Relaxed structures from a DFT study of an interstitial O2 molecule in amorphous In-Ga-Zn oxide (In:Ga:Zn = 2:1:1)

They can include metastable forms and reference structures, such as a clean host or a free molecule. Learned potentials proposed many of the starting structures, and made any amorphous part.

A periodic cell (Ga18In36O101Zn18, net moment 2 μB), relaxed in r2SCAN:
173
Lattice="13.0108 0 0 0 13.0108 0 0 0 13.0108" pbc="T T T"
O 3.544 0.373 0.003
In 12.324 0.407 0.08
O 6.151 2.152 0.086
O 6.15 9.757 0.067
Zn 3.355 3.178 0.356
O 9.102 7.121 0.354
Zn 7.824 5.649 0.462
O 11.712 7.028 0.452
O 8.511 3.929 0.7
O 12.529 4.201 0.711
O 6.479 7.015 0.753
Zn 10.615 10.44 0.813
In 1.406 10.768 0.811
Ga 7.443 1.068 0.915
Zn 10.537 3.461 1.091
O 4.299 4.659 1.113
Ga 0.133 5.891 1.122
O 6.633 12.459 1.145
O 3.372 9.737 1.278
O 12.191 11.429 1.336
Zn 2.458 7.881 1.504
O 0.598 8.961 1.619
Zn 0.504 2.737 1.681
O 2.509 2.424 1.955
In 3.222 0.399 2.057
O 12.529 1.054 2.058
In 10.343 7.29 2.139
O 1.65 6.225 2.177
O 8.284 1.613 2.426
In 6.606 7.681 2.643
Zn 6.414 11.426 2.636
O 1.996 11.746 2.59
O 10.517 9.364 2.692
Ga 11.938 12.536 2.812
O 10.276 3.966 2.9
Ga 4.745 4.706 2.887
O 12.043 6.276 2.875
In 8.255 3.659 2.975
Zn 12.581 9.724 3.102
O 4.643 12.141 3.1
O 10.165 12.125 3.074
O 6.24 3.711 3.237
O 8.487 6.851 3.187
O 5.896 9.554 3.19
In 3.549 10.272 3.312
O 5.134 6.479 3.439
O 0.529 3.565 3.485
Zn 8.759 0.306 3.666
O 2.859 8.229 3.732
In 0.855 6.921 3.932
Ga 9.635 10.531 3.931
Ga 2.237 2.92 3.96
O 7.865 11.205 4.069
O 2.716 1.005 4.219
O 3.663 4.097 4.226
In 11.747 4.612 4.223
O 12.767 11.574 4.173
Zn 1.61 12.283 4.608
O 11.774 1.074 4.748
Ga 4.145 7.392 4.721
O 0.091 8.684 4.656
O 6.287 0.815 4.915
O 12.858 1.641 4.879
Zn 6.316 2.726 4.934
Ga 6.644 9.829 4.927
Ga 8.704 6.926 5.057
In 4.446 12.879 5.105
O 8.212 3.48 5.179
O 8.235 8.797 5.241
O 3.166 11.089 5.268
O 10.408 6.397 5.388
O 9.21 0.501 5.535
O 0.057 5.775 5.563
O 5.312 8.603 5.601
O 10.388 10.504 5.614
O 1.976 3.216 5.886
O 11.452 3.509 5.987
O 7.345 6.138 5.962
O 5.874 11.174 5.976
In 9.762 2.4 6.051
In 11.899 11.895 6.069
O 4.01 6.357 6.241
In 7.41 12.674 6.245
Ga 0.721 8.963 6.323
O 0.953 12.782 6.502
In 3.742 4.289 6.558
O 5.637 3.254 6.703
Ga 11.542 6.641 6.839
O 2.475 8.78 6.752
O 3.844 0.441 7.031
In 0.358 4.224 7.033
In 2.055 1.513 7.11
In 5.997 7.213 7.126
In 9.163 9.512 7.06
In 4.189 10.113 7.059
O 12.882 10.372 7.182
In 7.401 4.449 7.252
O 0.009 7.675 7.486
O 8.48 11.424 7.601
O 11.274 0.075 7.683
O 10.386 7.97 7.818
O 8.773 2.79 7.894
O 2.201 5.238 8.027
In 2.864 7.199 8.048
O 6.806 0.595 8.075
O 0.57 2.495 8.127
O 7.533 8.483 8.132
O 11.8 5.27 8.159
In 5.008 1.644 8.316
O 3.408 2.905 8.322
O 4.718 8.361 8.35
In 1.195 11.665 8.294
O 5.852 5.52 8.365
Ga 9.939 12.185 8.501
O 8.762 5.386 8.625
O 2.975 10.768 8.844
O 5.608 10.81 8.765
Zn 12.398 1.24 8.921
In 12.064 8.97 8.868
Zn 8.848 7.218 8.978
O 10.557 10.526 9.119
Ga 7.861 1.764 9.199
In 10.171 4.02 9.254
Zn 7.183 11.961 9.315
Ga 6.309 9.182 9.435
O 8.923 0.208 9.636
O 0.733 0.073 9.738
Zn 12.711 5.859 9.833
O 0.512 10.214 9.791
In 2.708 4.03 9.916
O 3.724 0.318 10.017
O 11.316 2.373 10.008
O 2.254 7.818 9.986
Ga 4.428 11.595 10.021
O 6.2 2.278 10.057
Zn 5.73 6.064 10.177
Ga 2.27 9.646 10.377
O 0.816 4.507 10.546
O 12.104 7.575 10.494
O 7.698 10.374 10.464
O 8.743 2.839 10.558
O 6.185 7.907 10.748
O 9.143 7.982 10.768
O 3.821 5.575 10.887
O 11.007 4.94 10.999
In 9.745 10.063 10.989
O 5.954 12.383 10.981
Zn 12.669 11.409 11.059
O 3.928 10.21 11.175
In 9.919 1.177 11.307
In 2.06 0.738 11.398
O 3.334 2.67 11.506
Ga 2.628 6.834 11.533
O 11.164 12.521 11.539
In 5.002 1.146 11.639
In 12.432 3.407 11.661
In 7.245 3.365 11.836
O 6.601 5.287 11.789
In 10.476 6.74 11.769
O 1.656 9.466 12.132
O 11.527 9.846 12.085
In 7.532 8.343 12.325
O 0.686 1.93 12.447
In 12.976 8.368 12.396
In 7.248 11.508 12.406
O 0.953 12.184 12.37
O 8.36 0.423 12.461
O 1.135 6.577 12.556
O 10.971 2.15 12.825
O 3.791 7.571 12.829
Ga 4.397 9.37 12.767
Zn 4.993 5.94 12.889
O 8.889 10.18 12.949

A periodic cell (Ga18In36O101Zn18, net moment 2 μB), relaxed in HSE06:
173
Lattice="13.0108 0 0 0 13.0108 0 0 0 13.0108" pbc="T T T"
O 3.55 0.461 0.04
O 6.176 2.115 0.04
O 6.151 9.745 0.038
In 12.338 0.429 0.079
Zn 3.362 3.126 0.369
O 9.11 7.102 0.35
Zn 7.821 5.643 0.451
O 11.713 7.059 0.453
O 8.498 3.922 0.709
O 12.521 4.211 0.698
O 6.483 7.016 0.759
Zn 10.62 10.44 0.789
In 1.419 10.772 0.808
Ga 7.445 1.03 0.89
Zn 10.525 3.465 1.079
O 4.296 4.632 1.124
Ga 0.122 5.901 1.096
O 6.643 12.424 1.124
O 3.382 9.769 1.269
O 12.195 11.423 1.335
Zn 2.454 7.916 1.546
O 0.607 8.982 1.606
Zn 0.486 2.755 1.711
O 2.49 2.413 1.977
In 3.217 0.401 2.082
O 12.51 1.053 2.056
In 10.328 7.31 2.132
O 1.605 6.261 2.177
O 8.248 1.578 2.417
In 6.595 7.669 2.646
Zn 6.409 11.417 2.63
O 2.002 11.745 2.591
O 10.52 9.369 2.692
Ga 11.946 12.522 2.798
O 10.263 3.899 2.913
Ga 4.746 4.698 2.894
O 11.987 6.258 2.871
In 8.246 3.609 2.962
Zn 12.59 9.724 3.097
O 4.644 12.143 3.112
O 10.182 12.128 3.094
O 6.244 3.713 3.234
O 8.485 6.899 3.191
O 5.918 9.541 3.192
In 3.553 10.286 3.31
O 5.133 6.473 3.442
O 0.535 3.599 3.489
Zn 8.765 0.295 3.668
O 2.899 8.256 3.705
In 0.784 6.883 3.925
Ga 9.644 10.536 3.934
Ga 2.229 2.929 3.959
O 7.876 11.208 4.061
O 2.724 1.001 4.229
O 3.667 4.087 4.232
In 11.741 4.575 4.204
O 12.771 11.601 4.188
O 0.133 8.679 4.643
Zn 1.626 12.283 4.628
Ga 4.149 7.403 4.719
O 11.786 1.125 4.758
O 12.881 1.585 4.892
Zn 6.305 2.74 4.941
Ga 6.649 9.834 4.927
O 6.262 0.828 4.961
Ga 8.7 6.943 5.057
In 4.443 12.878 5.118
O 8.188 3.499 5.174
O 8.23 8.809 5.258
O 3.188 11.089 5.277
O 10.394 6.42 5.403
O 9.18 0.543 5.538
O 0.03 5.757 5.556
O 5.318 8.606 5.604
O 10.394 10.496 5.617
O 1.976 3.217 5.891
O 11.424 3.497 5.967
O 7.356 6.154 5.976
O 5.888 11.172 5.981
In 9.715 2.437 6.057
In 11.926 11.842 6.091
O 4.023 6.358 6.233
In 7.409 12.679 6.249
Ga 0.736 8.934 6.324
O 0.975 12.777 6.529
In 3.714 4.305 6.55
O 5.627 3.297 6.711
Ga 11.52 6.635 6.848
O 2.486 8.753 6.751
O 3.861 0.486 7.033
In 0.338 4.213 7.02
In 2.068 1.522 7.12
In 6.002 7.223 7.122
In 9.159 9.511 7.057
In 4.194 10.098 7.06
O 12.921 10.353 7.185
In 7.401 4.48 7.266
O 12.993 7.674 7.476
O 8.49 11.421 7.591
O 11.287 0.029 7.673
O 10.382 7.99 7.829
O 8.748 2.811 7.901
O 2.211 5.249 8.017
O 6.811 0.599 8.071
O 0.551 2.481 8.085
In 2.891 7.194 8.055
O 7.537 8.484 8.131
In 5.05 1.718 8.249
O 11.796 5.259 8.151
O 3.408 2.917 8.332
O 4.725 8.358 8.342
In 1.204 11.667 8.311
O 5.885 5.551 8.376
Ga 9.941 12.173 8.501
O 8.78 5.384 8.632
O 2.975 10.758 8.832
O 5.602 10.8 8.773
Zn 12.395 1.235 8.915
In 12.07 8.971 8.867
Zn 8.851 7.221 8.978
O 10.569 10.528 9.137
Ga 7.866 1.759 9.2
In 10.162 4.019 9.275
Zn 7.173 11.966 9.308
Ga 6.328 9.185 9.435
O 8.938 0.215 9.624
O 0.722 0.064 9.746
Zn 12.706 5.853 9.827
O 0.513 10.211 9.789
In 2.711 4.035 9.925
O 6.197 2.276 10.032
O 11.306 2.378 9.998
O 2.269 7.819 9.982
Ga 4.425 11.584 10.027
O 3.686 0.279 10.069
Zn 5.722 6.071 10.193
Ga 2.269 9.641 10.37
O 7.711 10.38 10.447
O 0.807 4.485 10.522
O 12.103 7.577 10.489
O 8.736 2.824 10.571
O 6.207 7.912 10.745
O 9.144 7.964 10.781
O 3.808 5.584 10.887
O 11.005 4.948 11.003
In 9.74 10.028 10.977
O 5.954 12.382 10.978
Zn 12.683 11.425 11.061
O 3.921 10.201 11.174
In 9.924 1.168 11.31
In 2.06 0.739 11.414
O 3.337 2.675 11.493
Ga 2.625 6.846 11.54
In 4.991 1.144 11.607
O 11.192 12.549 11.559
In 12.431 3.405 11.653
In 7.24 3.361 11.83
O 6.587 5.268 11.803
In 10.492 6.746 11.773
O 1.648 9.475 12.123
O 11.521 9.843 12.07
In 7.533 8.332 12.333
O 0.684 1.935 12.427
In 12.978 8.381 12.385
In 7.25 11.489 12.386
O 0.966 12.195 12.392
O 8.39 0.378 12.462
O 1.116 6.58 12.532
O 10.975 2.16 12.808
O 3.78 7.573 12.842
Ga 4.394 9.367 12.764
Zn 4.979 5.933 12.916
O 8.886 10.157 12.927

A periodic cell (Ga18In36O101Zn18, charge -1, net moment 1 μB), relaxed in r2SCAN:
173
Lattice="13.0108 0 0 0 13.0108 0 0 0 13.0108" pbc="T T T"
O 6.23 2.13 0.085
O 6.161 9.748 0.076
Zn 3.342 3.182 0.341
O 9.103 7.101 0.367
Zn 7.812 5.639 0.473
O 11.712 6.987 0.474
O 8.499 3.915 0.665
O 12.593 4.196 0.722
O 6.472 7.008 0.761
In 1.409 10.809 0.79
Ga 7.523 1.068 0.932
Zn 10.613 10.477 0.883
Zn 10.531 3.518 1.071
O 4.318 4.647 1.117
Ga 0.172 5.887 1.165
O 6.678 12.475 1.179
O 3.368 9.743 1.268
O 12.227 11.484 1.271
Zn 2.456 7.898 1.494
O 0.598 8.984 1.603
Zn 0.512 2.781 1.778
O 12.801 0.995 1.941
O 2.517 2.461 1.941
In 3.202 0.435 2.047
O 1.71 6.229 2.199
In 10.349 7.206 2.18
O 8.34 1.645 2.448
In 6.581 7.699 2.643
O 2.018 11.751 2.57
O 10.532 9.326 2.691
Zn 6.438 11.515 2.722
O 10.222 4.311 2.785
Ga 12.034 12.591 2.807
Ga 4.723 4.685 2.904
O 12.117 6.281 2.894
In 8.264 3.694 2.981
O 10.208 12.09 2.96
Zn 12.597 9.706 3.119
O 4.643 12.176 3.114
O 8.458 6.875 3.199
O 5.886 9.576 3.193
O 6.243 3.718 3.255
In 3.566 10.299 3.305
O 5.122 6.47 3.435
O 0.534 3.58 3.558
Zn 8.956 0.371 3.675
O 2.874 8.257 3.746
Ga 9.669 10.547 3.9
O 10.922 1.761 4.049
Ga 2.203 2.896 4.047
In 0.906 6.897 3.959
O 7.886 11.177 4.084
O 12.795 11.492 4.135
O 2.705 1.005 4.179
In 11.756 4.58 4.223
O 3.646 4.081 4.257
O 11.789 0.842 4.459
Zn 1.591 12.311 4.595
Ga 4.151 7.391 4.722
O 0.096 8.644 4.659
Zn 6.343 2.716 4.942
Ga 6.659 9.819 4.926
O 6.246 0.813 4.96
Ga 8.7 6.925 5.064
In 4.392 12.919 5.128
O 8.254 3.45 5.163
O 8.232 8.78 5.274
O 3.162 11.106 5.276
O 10.413 6.42 5.378
O 9.19 0.445 5.585
O 0.057 5.796 5.58
O 5.328 8.588 5.601
O 10.398 10.554 5.594
In 9.819 2.361 6.035
O 1.988 3.148 5.965
O 11.489 3.53 6.024
O 7.351 6.113 5.964
O 5.88 11.153 5.984
In 11.887 12.016 6.008
O 4.009 6.352 6.241
Ga 0.717 8.992 6.309
In 7.397 12.653 6.251
O 0.921 12.851 6.441
In 3.743 4.269 6.582
O 5.653 3.25 6.715
Ga 11.56 6.663 6.822
O 2.47 8.81 6.766
In 0.358 4.243 7.009
In 9.185 9.536 7.041
O 3.801 0.455 7.064
In 6.007 7.204 7.125
In 4.209 10.114 7.057
O 12.858 10.411 7.129
In 1.992 1.508 7.348
In 7.416 4.431 7.257
O 0.021 7.705 7.49
O 8.502 11.424 7.638
O 11.297 0.098 7.724
O 10.397 7.995 7.81
O 8.798 2.779 7.884
O 2.222 5.255 8.034
In 2.871 7.215 8.045
O 6.819 0.582 8.091
O 7.55 8.477 8.129
O 11.796 5.318 8.167
In 1.225 11.641 8.196
In 5.018 1.622 8.337
O 0.547 2.662 8.264
O 4.73 8.363 8.345
O 3.437 2.915 8.375
O 5.868 5.519 8.37
Ga 9.969 12.19 8.533
O 8.772 5.38 8.623
O 3 10.776 8.842
O 5.641 10.807 8.777
Zn 12.424 1.267 8.949
In 12.076 8.997 8.86
Zn 8.869 7.215 8.955
Ga 7.888 1.76 9.196
In 10.198 4.024 9.231
O 10.575 10.529 9.159
Zn 7.22 11.958 9.344
O 1.071 0.3 9.402
Ga 6.342 9.177 9.435
O 8.938 0.208 9.664
O 0.52 10.281 9.749
Zn 12.716 5.91 9.812
In 2.695 4.054 9.93
O 3.849 0.33 10.007
O 11.327 2.393 10.02
O 2.249 7.846 9.984
Ga 4.476 11.586 10.033
O 6.236 2.276 10.066
Zn 5.721 6.072 10.177
Ga 2.265 9.678 10.37
O 12.103 7.617 10.516
O 7.708 10.347 10.478
O 8.768 2.844 10.557
O 0.858 4.648 10.624
O 6.181 7.912 10.752
O 9.136 7.947 10.771
O 3.822 5.599 10.893
O 11.016 4.95 10.991
In 9.734 10.01 10.997
O 6.006 12.364 11.025
O 3.918 10.233 11.192
Zn 12.642 11.264 11.156
In 2.13 0.747 11.294
In 9.951 1.203 11.324
O 11.3 12.617 11.402
O 3.395 2.69 11.492
Ga 2.617 6.851 11.527
In 12.461 3.455 11.648
In 5.053 1.139 11.67
In 7.253 3.381 11.813
O 6.594 5.297 11.788
In 10.481 6.731 11.786
O 1.606 9.498 12.106
O 11.511 9.853 12.114
O 0.714 1.93 12.225
O 1.02 12.18 12.246
In 7.527 8.32 12.336
O 8.468 0.369 12.518
In 12.962 8.367 12.461
In 7.283 11.494 12.455
O 1.171 6.63 12.625
O 3.798 7.588 12.813
Ga 4.408 9.379 12.769
O 11.009 2.177 12.854
Zn 4.978 5.942 12.891
O 3.555 0.386 13
In 12.42 0.441 13.008
O 8.908 10.16 12.967

A periodic cell (Ga18In36O101Zn18, charge -1, net moment 1 μB), relaxed in HSE06:
173
Lattice="13.0108 0 0 0 13.0108 0 0 0 13.0108" pbc="T T T"
O 3.558 0.442 0.009
O 6.164 9.739 0.049
O 6.254 2.094 0.057
Zn 3.345 3.156 0.353
O 9.115 7.083 0.361
Zn 7.818 5.632 0.463
O 11.716 7.023 0.47
O 8.484 3.901 0.677
O 12.587 4.204 0.71
O 6.484 7.011 0.764
In 1.416 10.817 0.785
Ga 7.532 1.029 0.913
Zn 10.62 10.48 0.87
Zn 10.518 3.508 1.062
O 4.319 4.632 1.129
Ga 0.156 5.898 1.133
O 6.692 12.44 1.158
O 3.378 9.784 1.257
O 12.23 11.491 1.272
Zn 2.459 7.936 1.548
O 0.611 9.005 1.59
Zn 0.497 2.784 1.787
O 12.741 1.012 1.939
O 2.502 2.449 1.957
In 3.205 0.436 2.058
O 1.658 6.262 2.195
In 10.34 7.245 2.166
O 8.316 1.595 2.447
In 6.581 7.687 2.645
O 2.026 11.761 2.561
O 10.542 9.334 2.692
Zn 6.43 11.488 2.7
O 10.207 4.228 2.807
Ga 12.027 12.588 2.806
Ga 4.735 4.677 2.91
O 12.059 6.262 2.884
In 8.256 3.626 2.979
O 10.212 12.085 2.971
Zn 12.617 9.717 3.116
O 4.646 12.18 3.118
O 8.469 6.925 3.201
O 5.908 9.559 3.194
O 6.248 3.708 3.26
In 3.571 10.316 3.299
O 5.135 6.463 3.438
O 0.529 3.585 3.565
Zn 8.912 0.319 3.69
O 2.923 8.28 3.706
In 0.833 6.861 3.949
Ga 9.68 10.547 3.907
Ga 2.205 2.902 4.039
O 10.939 1.734 4.097
O 7.896 11.174 4.065
O 12.804 11.498 4.134
O 2.711 1.007 4.186
In 11.733 4.556 4.214
O 3.648 4.078 4.252
O 11.776 0.818 4.48
O 0.15 8.644 4.644
Zn 1.6 12.31 4.6
Ga 4.161 7.4 4.714
Ga 6.668 9.825 4.924
O 6.222 0.82 5.002
Zn 6.33 2.725 4.968
Ga 8.701 6.942 5.064
In 4.387 12.922 5.133
O 8.236 3.451 5.161
O 8.235 8.793 5.288
O 3.185 11.109 5.274
O 10.407 6.448 5.393
O 9.141 0.472 5.599
O 0.037 5.78 5.572
O 5.34 8.587 5.598
O 10.405 10.557 5.601
In 9.784 2.376 6.036
O 1.99 3.169 5.958
O 11.447 3.545 6.017
O 7.369 6.125 5.979
O 5.894 11.146 5.993
In 11.916 11.99 6.018
O 4.023 6.354 6.228
Ga 0.733 8.979 6.31
In 7.377 12.662 6.281
O 0.939 12.842 6.455
In 3.726 4.284 6.582
O 5.64 3.285 6.736
Ga 11.541 6.663 6.836
O 2.482 8.79 6.764
In 0.328 4.23 6.99
In 9.184 9.54 7.039
O 3.803 0.493 7.058
In 6.017 7.212 7.118
In 4.214 10.103 7.054
O 12.896 10.407 7.129
In 1.996 1.521 7.314
In 7.413 4.452 7.273
O 13.007 7.714 7.477
O 8.507 11.418 7.638
O 11.307 0.055 7.722
O 10.394 8.017 7.82
O 8.775 2.795 7.888
O 2.244 5.27 8.033
In 2.901 7.215 8.047
O 6.801 0.587 8.106
O 7.555 8.478 8.128
O 0.516 2.625 8.188
O 11.797 5.315 8.162
In 1.231 11.656 8.214
In 5.012 1.651 8.332
O 4.741 8.364 8.331
O 3.421 2.922 8.383
O 5.897 5.551 8.38
Ga 9.969 12.178 8.535
O 8.786 5.378 8.63
O 3.002 10.776 8.828
O 5.641 10.799 8.788
Zn 12.415 1.258 8.941
In 12.082 9.005 8.856
Zn 8.874 7.219 8.956
Ga 7.882 1.763 9.197
In 10.19 4.025 9.249
O 10.586 10.53 9.18
O 1.057 0.294 9.428
Ga 6.361 9.179 9.433
Zn 7.217 11.962 9.35
O 8.944 0.218 9.649
O 0.524 10.283 9.746
Zn 12.715 5.903 9.813
In 2.707 4.067 9.941
O 3.839 0.317 10.028
O 11.318 2.403 10.008
O 2.274 7.852 9.981
Ga 4.477 11.582 10.034
O 6.229 2.277 10.061
Zn 5.725 6.075 10.193
Ga 2.267 9.68 10.36
O 12.105 7.623 10.507
O 7.725 10.351 10.471
O 8.759 2.832 10.567
O 0.844 4.603 10.585
O 6.205 7.915 10.748
O 9.143 7.935 10.784
O 3.816 5.61 10.905
O 11.016 4.957 10.997
In 9.738 9.984 10.993
O 6.005 12.359 11.029
O 3.911 10.235 11.188
Zn 12.653 11.275 11.16
In 2.127 0.757 11.301
In 9.954 1.196 11.318
O 11.325 12.643 11.406
O 3.394 2.693 11.488
Ga 2.624 6.874 11.537
In 12.457 3.446 11.641
In 5.048 1.133 11.658
In 7.253 3.372 11.818
O 6.588 5.277 11.803
In 10.499 6.738 11.786
O 1.603 9.51 12.096
O 11.515 9.855 12.105
O 0.713 1.933 12.229
In 7.531 8.313 12.34
O 1.03 12.192 12.265
In 12.973 8.379 12.447
In 7.29 11.476 12.437
O 8.494 0.334 12.515
O 1.149 6.623 12.586
O 11.009 2.185 12.829
O 3.79 7.597 12.834
Ga 4.404 9.386 12.766
Zn 4.972 5.94 12.914
In 12.426 0.453 13.008
O 8.909 10.14 12.951

A periodic cell (Ga18In36O101Zn18, charge -2), relaxed in r2SCAN:
173
Lattice="13.0108 0 0 0 13.0108 0 0 0 13.0108" pbc="T T T"
In 12.422 0.429 0.012
O 6.217 2.135 0.07
O 6.149 9.745 0.059
Zn 3.372 3.175 0.333
O 9.095 7.106 0.38
Zn 7.802 5.644 0.459
O 11.704 6.977 0.498
O 8.497 3.924 0.629
O 12.603 4.183 0.724
O 6.462 7.01 0.754
In 1.391 10.818 0.802
Ga 7.506 1.071 0.933
Zn 10.613 10.515 0.921
Zn 10.518 3.517 1.065
O 4.324 4.651 1.119
Ga 0.168 5.877 1.176
O 6.661 12.478 1.181
O 3.362 9.746 1.26
O 12.247 11.511 1.303
Zn 2.449 7.916 1.537
O 0.59 8.984 1.606
Zn 0.549 2.776 1.767
O 12.871 0.994 1.929
O 2.556 2.46 1.936
In 3.217 0.433 2.043
O 1.706 6.234 2.207
In 10.347 7.17 2.216
O 8.315 1.681 2.432
In 6.568 7.706 2.637
O 2.047 11.753 2.567
O 10.519 9.317 2.696
O 10.202 4.372 2.753
Zn 6.49 11.592 2.784
Ga 4.719 4.685 2.908
O 12.114 6.218 2.909
O 10.21 12.083 2.899
Ga 12.06 12.651 2.875
In 8.261 3.716 2.978
Zn 12.587 9.708 3.126
O 4.663 12.189 3.119
O 8.434 6.862 3.205
O 5.868 9.576 3.191
O 6.244 3.73 3.262
In 3.596 10.307 3.295
O 5.11 6.472 3.432
O 0.589 3.602 3.539
Zn 9.27 0.591 3.642
O 2.875 8.273 3.73
Ga 9.665 10.585 3.882
O 10.881 1.832 4.024
In 0.869 6.844 3.975
Ga 2.22 2.877 4.066
O 7.869 11.123 4.117
O 12.829 11.452 4.133
O 2.716 1.003 4.182
In 11.763 4.428 4.208
O 3.654 4.074 4.269
O 11.862 0.807 4.471
O 0.082 8.609 4.649
Zn 1.588 12.305 4.6
Ga 4.132 7.394 4.715
Zn 6.373 2.701 4.937
Ga 6.642 9.799 4.928
O 6.239 0.807 4.966
Ga 8.675 6.908 5.073
In 4.393 12.915 5.139
O 8.28 3.431 5.155
O 8.191 8.739 5.307
O 3.17 11.105 5.272
O 10.389 6.433 5.387
O 9.233 0.401 5.599
O 0.031 5.762 5.59
O 5.306 8.58 5.605
O 10.393 10.563 5.574
In 11.842 12.113 5.946
In 9.878 2.325 6
O 1.991 3.143 5.98
O 7.321 6.083 5.956
O 5.877 11.145 5.989
O 11.494 3.567 6.106
O 3.982 6.353 6.233
In 7.433 12.627 6.195
Ga 0.683 9.016 6.292
O 0.936 12.86 6.448
In 3.753 4.268 6.587
O 5.667 3.242 6.707
Ga 11.559 6.646 6.808
O 2.439 8.826 6.762
In 0.364 4.244 7.042
In 9.188 9.528 7.014
O 3.81 0.455 7.071
In 5.996 7.194 7.125
In 4.195 10.113 7.054
O 12.815 10.433 7.104
In 7.433 4.415 7.252
In 2.001 1.501 7.362
O 0.009 7.712 7.476
O 8.51 11.404 7.641
O 11.313 0.1 7.749
O 10.389 7.999 7.816
O 8.822 2.774 7.865
O 2.217 5.258 8.039
In 2.841 7.227 8.034
O 6.842 0.568 8.06
O 7.537 8.465 8.131
O 11.799 5.337 8.195
In 1.19 11.631 8.18
In 5.047 1.626 8.309
O 0.592 2.677 8.319
O 4.711 8.353 8.339
O 3.463 2.921 8.373
O 5.859 5.504 8.364
Ga 9.978 12.179 8.529
O 8.768 5.381 8.628
O 2.982 10.779 8.837
O 5.632 10.796 8.776
In 12.061 8.997 8.851
Zn 12.436 1.273 8.958
Zn 8.868 7.22 8.961
Ga 7.909 1.747 9.17
In 10.207 4.025 9.217
O 10.588 10.539 9.196
Zn 7.219 11.948 9.322
O 1.07 0.286 9.402
Ga 6.34 9.171 9.435
O 8.945 0.198 9.663
O 0.506 10.276 9.744
Zn 12.707 5.925 9.841
In 2.68 4.046 9.923
O 3.845 0.328 9.999
O 6.251 2.263 10.045
O 11.332 2.396 10.025
O 2.232 7.844 9.984
Ga 4.464 11.582 10.023
Zn 5.704 6.065 10.169
Ga 2.248 9.679 10.369
O 8.775 2.838 10.541
O 12.089 7.632 10.532
O 7.704 10.34 10.479
O 0.855 4.657 10.636
O 6.174 7.903 10.748
O 9.133 7.95 10.782
O 3.806 5.596 10.893
O 11.008 4.951 11.001
In 9.734 10.019 11.02
O 6.003 12.356 11.012
O 3.906 10.23 11.184
Zn 12.633 11.257 11.159
In 2.129 0.737 11.289
In 9.95 1.2 11.325
O 11.291 12.611 11.423
O 3.397 2.689 11.483
Ga 2.599 6.848 11.53
In 5.054 1.136 11.648
In 12.458 3.453 11.652
In 7.261 3.375 11.798
O 6.578 5.287 11.778
In 10.475 6.732 11.804
O 1.593 9.501 12.107
O 11.507 9.862 12.148
O 0.708 1.92 12.208
O 1.02 12.173 12.238
In 7.523 8.325 12.333
O 8.448 0.381 12.511
In 12.952 8.371 12.49
In 7.269 11.497 12.457
O 1.152 6.625 12.626
O 3.785 7.585 12.81
Ga 4.392 9.375 12.762
O 11.005 2.169 12.864
Zn 4.967 5.945 12.883
O 3.56 0.385 12.989
O 8.902 10.182 12.98
